Compound & Symmetry & Method & Imaginary part of the interband dielectric function at 0.5 eV & Imaginary part of the interband dielectric function at 0.75 eV & Imaginary part of the interband dielectric function at 1 eV & Imaginary part of the interband dielectric function at 1.25 eV & Imaginary part of the interband dielectric function at 1.5 eV & Imaginary part of the interband dielectric function at 2 eV \\
\hline
tetragonal Y$_{5}$ZnSe$_{4}$ (yttrium zinc selenide) & I4/m & DFT-r2SCAN & 30 & 30 & 24 & 21 & 15 & 8.1 \\
orthorhombic intermetallic SrAgZn$_{2}$In & Imm2 & DFT-r2SCAN & 50 & 32 & 32 & 29 & 26 & 13 \\